Calculated properties

r²SCAN predicts that the (100) surface of InNiO3 in Pnma (10.6 Å film) has an average nearest-neighbor distance of 1.947 Å, a separation of the film's two opposite outermost atomic planes of 9.688 Å and a minimum nearest-neighbour distance of 1.856 Å.

AM05 predicts that Ta_Sc in ScAg2Sb in P4/mmm (1 of 8 replaced) (remark: doubtful: it includes the strain energy of another functional's geometry) has an energy of substitution of 2.4 eV.